DFT results

Crystal; Symmetry; Functional; Result
InGa3AsN3; Pm; r²SCAN; V/N 14.8 Å3/atom
TiTa2V3C3; P3m1; r²SCAN; heat of formation -0.62 eV atom⁻¹
RbBr2; C2/m; PET-OMat-S+D3(BJ) (machine-learned potential); highest Γ-point phonon frequency of the simulation cell 213.6 cm⁻¹
Zn2GeSiBiSb3; P1; r2SCAN+SOC; density of electronic states g(E) within roughly 0.2 eV on either side of the Fermi level 0.016 states/eV per atom